GaInPSb in R3m | HSE06 | theoretical E_g^dir 0.755 eV
half-Heusler AuScSn, +3% uniaxial deformation along [001] | HSE06 | theoretical E_g^dir 1.623 eV
lithium niobate in R-3c, No. 167 | mBJ | theoretical E_g^dir 2.542 eV [experiment: LiNbO3 (R3c): smallest direct gap 4.3 eV (single crystal, 298 K, direct transition)]
AlS in P63mc | HSE06 | theoretical E_g^dir 3.219 eV